Calculated properties

2H-aluminum phosphide, Sn at the Al position (Sn_Al), 25% Sn by DFT (PBE) => calculated largest energy gap near the Fermi level 0.897 eV, calculated energy gap between occupied and unoccupied states 0.000 eV; vs experiment: undoped AlP (zincblende, F-43m): band gap 2.45 eV (298 K, indirect)
Zn4SSe3 (Cm), As substituting for Se (site 3 of 4), 16.7% As by DFT (PBE) => calculated largest energy gap near the Fermi level 1.101 eV, calculated energy gap between occupied and unoccupied states 0.000 eV